Formula & Space group & Theory & Result \\
\hline
Ce5Si3 & I4/mcm & r2SCAN & formation energy per atom -0.63 eV/atom \\
MgAg2Zn3 & Fmmm & r2SCAN & average QTAIM atomic volume of Mg 6.0 Å3; average QTAIM atomic volume of Ag 20.3 Å3; average QTAIM atomic volume of Zn 16.5 Å3 \\